Al2As7In5 in P1, no. 1, neutral In-on-As antisite defect (site 6 of 7), 28-atom cell, from the pure elements by optB86b-vdW (remark: doubtful: it includes the strain energy of another functional's geometry) → E_f 2.28 eV